Simulation summary

When the Nb–C complex (Nb_Hf–C_O) in monoclinic hafnium oxide (charge 0, spin 1/2, on the O site with 4 Hf at a mean 2.20 Å, about C1 symmetry, nucleus: Nb with 6 O at 1.95 to 2.30 Å and 1 C at 2.00 Å, part of the defect, 2.0 Å from the atom with the most spin) is calculated with HSE06 (remark: transition-metal guests' couplings missed their lab check; this charge is never the stable one), the A_iso(⁹³Nb) is -35.9 MHz and the dipolar ⁹³Nb hyperfine coupling T (A∥ = A_iso + 2T) is 5.79 MHz.